DFT results

[HSE] monoclinic HfO2 (space group P21/c) with zirconium at a cation fraction of 75% filling one adjacent cation plane after another, the planes being normal to the polar phase's a axis, stress-free, Zr24Hf8O64 cell (remark: not checked against measurements): one third of the trace of the optical dielectric tensor = 4.45
[rev-vdW-DF2] *CH3N → *CH2N + *H on Mo5Si3(110) (Si-terminated) (remark: this method missed its lab check): activation barrier relative to the adsorbed reactant = 1.06 eV
[ωB97M-V//ωB97X-D3(BJ)] gas-phase dissociative ionization e⁻ + ZnEt(OiPr) → ZnEt⁺ + OiPr + 2 e⁻ (remark: not checked against measurements): thermodynamic threshold energy at 0 K = 10.72 eV
[r2SCAN-D4//ωB97X-D3(BJ)] gas-phase dissociation Te(OH)(OiPr) → Te(OH) + OiPr (remark: not checked against measurements): 0 K bond dissociation energy = 2.29 eV
[CCSD(T)//ωB97X-D3(BJ)] gas-phase DI process e⁻ + SiH(NSi2H6) → 2e⁻ + SiH⁺ + NSi2H6 (remark: not checked against measurements): thermodynamic threshold energy at 0 K = 12.61 eV
[HSE06 ΔSCF on r2SCAN+rVV10 geometries] bare amorphous InGaZnO4, O atom (in C5HF6O2; bonded to C, and to In of the surface) of reacted hexafluoroacetylacetone (enol) (split into C5HF6O2 (on In and Zn) and H (on O)), coverage 0.86 per nm² (remark: not checked against measurements; one small patch, and a learned potential made the glass; other products may be lower): core-level O 1s binding-energy shift (relative to O bonded to C in gaseous Hhfac) = -0.65 eV
[DFT-LDA] (Sc, Ta) co-doped monoclinic Hf0.5Zr0.5O2 (P21/c) with 12.5% Sc and 12.5% Ta on the cation sites, stress-free, one quasi-random Hf12Zr12Sc4Ta4O64 cell (remark: not checked against measurements): one third of the trace of the optical dielectric tensor = 5.25
[HSE] an N dangling bond (backed by three Ga) near the interface of Al2O3 on Al0.25Ga0.75N(0001), 1.0 Å into the Al0.25Ga0.75N from interface 2, the N face, (000-1), of Al0.25Ga0.75N against Al2O3, total charge 0, reaction: N-H + H′2 → N-H′ + HH′ (remark: one path at one site in one model; not checked against measurements): reaction energy = 0.00 eV
[r2SCAN+rVV10] B3 (zinc blende) Al0.75Sc0.25N containing 18.8 at.% substitutional Ca (cation-site basis) and 6.25% compensating V_N (N-site basis), stress-free, one quasi-random Al27Sc12Ca9N45 cell: volume per cation = 24.81 Å³
[ωB97M-V//ωB97X-D3(BJ)] gas-phase dissociation GeH2(NMe2)⁻ → GeH2⁻ + NMe2 (remark: not checked against measurements): reaction energy for dissociation at 0 K = 2.55 eV
[HSE06-D3//r2SCAN+rVV10] SiF4 adsorbed on fluorinated monoclinic HfO2(-111), with 18.3 F per nm², coverage 0.76 per nm², intact (remark: not checked against measurements; the surface is metastable, as it has a lower form): E_ads (negative for stable adsorption) = -0.41 eV
[PBEsol on HSE06 geometries] low quartz (SiO2), complex formed by tin at the silicon position and carbon at the silicon position, charge +1, spin 1/2, about C1 symmetry, nucleus: Sn with 4 O at 1.88 to 1.99 Å, part of the defect, 3.41 Å from the atom with the most spin (remark: the isotropic part lacks core polarization): ¹¹⁹Sn isotropic hyperfine parameter = -1.92 MHz, anisotropic ¹¹⁹Sn hyperfine coupling constant b (A∥ = a + 2b) = -0.58 MHz
[PBE0-D3(BJ)//ωB97X-D3(BJ)] gas-phase dissociative electron attachment e⁻ + AlMe(vinyl) → AlMe + C2H3⁻ (remark: not checked against measurements): thermodynamic threshold energy at 0 K = 1.79 eV
[r2SCAN+rVV10] initially clean RuAl(110) after adsorption of 12.0 I atoms per nm², removal of one surface atom as AlI3(g), 1.00 nm² cell (remark: not checked against measurements; a rebuilt layer, which a real surface needn't reach; an upper bound; r2SCAN+rVV10's magnetism here may be an artefact): lowest removal energy found among the sites, with any ligands supplied by the surface = 0.98 eV
[rev-vdW-DF2] hydroxylated wurtzite ZnO(0001), with 5.6 bridging OH per nm², band of the O-H stretch of OH bonded to three Zn (2 modes per cell) at the reacting site before the step O-H* + SiMe3(NMe2) → O-SiMe3* + HNMe2, 1.1 nm² cell (remark: the slab has an unscreened polarization field): average bond length for the stretching mode = 0.972 Å
[HSE06-D3(BJ)//r2SCAN+rVV10] dimerized Ge(100)-(2×1) with one terminal Ge-H bond per dimer atom, etch step (*Ge)2(*GeH)GeH + HF(g) + H2O(g) → (*Ge)(*GeH)GeHF + *GeH + H2O(g) (HF breaking the Ge-Ge back bond, with H2O as the proton's relay), 1.28 nm² cell (remark: its k-points omit Γ, so the gap may be too wide): slab LUMO energy vs. vacuum after reaction, with any gas-phase product removed = -3.62 eV
[DFT-LDA] (Ba, Nb) co-doped monoclinic ZrO2 (P21/c) with 3.12% Ba and 6.25% Nb on the cation sites, stress-free, one quasi-random Zr29Nb2BaO64 cell: one third of the trace of the static dielectric tensor at fixed strain = 21.0, lowest principal static κ at fixed strain = 16.8, median principal value of the static relative permittivity tensor, constant strain = 22.2, largest principal low-frequency dielectric constant, clamped (fixed strain) = 24.0
[ωB97M-V//ωB97X-D3(BJ)] the gas-phase dissociative ionization e⁻ + AlMe(OAc) → Al(OAc) + CH3⁺ + 2 e⁻ (remark: not checked against measurements): thermodynamic threshold energy at 0 K = 11.44 eV
[a collision-limit estimate on PBE0-D3(BJ)] gas-phase reaction [GaH2(NMe2)]2 → 2 GaH2(NMe2) (remark: not checked against measurements): upper-limit estimate of log10(k∞ / s⁻¹) at T = 200 °C = -0.8, upper-limit estimate of log10(k∞ / s⁻¹) at T = 300 °C = 2.7, upper-limit estimate of log10(k∞ / s⁻¹) at T = 400 °C = 5.1
[optB88-vdW//r2SCAN+rVV10] a-Al2O3 with a surface OH coverage of 7.2 per nm², reaction C3H9OSi* + H2 → C3H10OSi + H* at a full inhibitor layer of (diethylamino)trimethylsilane (bound by SiMe3(NEt2) + H* → SiC3H9* + C4H11N; 2.7 per nm²), 1.11 nm² cell (remark: r2SCAN+rVV10 missed its lab check on layers' densities and losses; one patch of a glass that a learned potential made; the slab has a lower form): reaction barrier from the adsorbed state = 1.77 eV, transition-state level, with the zero of energy at the separated reactants = 1.69 eV, final-state energy with products adsorbed, relative to reactants at infinite separation = 1.05 eV, net reaction energy with reactants and products at infinite separation = 2.39 eV, energy required to desorb the gaseous product = 1.35 eV
[r²SCAN] Mg at the coincidence interface of Cu(111) with Si-terminated 3C-SiC(111), one solute atom per 0.72 nm², matched at 13:9 surface cells, rotated by 13.9°, SiC strained by -1.4% and -1.4% (remark: this method missed its lab check; an idealized interface, with no sites tried inside the SiC; the conductor would break within itself first; includes a transfer of charge that parted faces wouldn't have): change in ideal work of separation per segregant atom, Rice-Wang thermodynamic model, segregant on the SiC fracture surface (negative if embrittling) = -0.69 eV, change in ideal work of separation per unit area on solute segregation, solute remaining on the SiC surface = -0.15 J/m^2
[optB88-vdW//rev-vdW-DF2] the reaction TiNF* + H* → TiN* + HF* on N/Ti-terminated TiN(100) (remark: the same calculation in rev-vdW-DF2 missed its lab check; freeing the products takes more than this barrier; a reactant or product has no intact minimum): activation energy Ea (reference: reactants adsorbed separately) = 2.04 eV
[ωB97M-V//ωB97X-D3(BJ)] the gas-phase dissociative electron attachment e⁻ + NbCl4 → NbCl3 + Cl⁻ (remark: not checked against measurements): thermodynamic threshold energy at 0 K = 0.47 eV
[PBE0-D3(BJ)//ωB97X-D3(BJ)] gas-phase reaction Si(CH3)3(NHSi(CH3)3) + cyclo[NHSiH2NHSiH2] → Si(CH3)3(cyclo[NSiH2NHSiH2]) + Si(CH3)3(NH2), second reactant: a molecular model of a silazane ring of two Si; surface modeled: silicon nitride (remark: not checked against measurements; a structure keeps a stray imaginary mode): ΔH_rxn at 298 K = -13.9 kJ/mol